First-principles data

CuFPPb [P4/mmm] by DFT-PBE -> θD^el 242.0 K
wurtzite CdTe [P63mc] by DFT-PBE -> θD^el 159.4 K; vs experiment: CdTe (phase not stated): Debye temperature 158 K (bulk value)
ordered Sc0.8In0.2N [R-3m] by DFT-PBEsol -> θD^el 750.7 K
Ge6Si5Sn [Cm] by MACE-MPA-0 (machine-learned potential) -> θD^el 340.3 K
hexagonal diamond silicon [P63/mmc] by DFT (LDA) -> θD^el 637.4 K; vs experiment: Si (diamond, Fd-3m): Debye temperature 658 K
Al2GaIn3Sb6 [Cm] by SevenNet-l3i5+D3(BJ) (machine-learned potential) -> θD^el 174.0 K
Ge5Si7 [Cm] by MACE-MPA-0 (machine-learned potential) -> θD^el 417.9 K
R8 tin by DFT-PBEsol -> θD^el 181.7 K; vs experiment: Sn (white, I41/amd): Debye temperature 189 K
Ga2Al2As3Sb [Pm] by MACE-MPA-0 (machine-learned potential) -> θD^el 295.3 K
ordered Sn0.5Ge1.5SiN4 [Pm] by MACE-MPA-0 (machine-learned potential) -> θD^el 542.1 K
β-tin nitride by DFT (r2SCAN) -> θD^el 335.6 K
ordered Si0.25Ge0.75 [P-4m2] by r2SCAN+rVV10 -> θD^el 420.0 K
L12 Pt3Fe [Pm-3m] by DFT-PBEsol (remark: not the ground state) -> θD^el 317.8 K
Al6P4SbAs [Cm] by PET-OMAD-S+D3(BJ) (machine-learned potential) -> θD^el 419.6 K
CdS5SeZn5 [P3m1] by DFT-PBE -> θD^el 304.6 K
MoN2Ru [C2/c] by MACE-MPA-0 (machine-learned potential) -> θD^el 564.0 K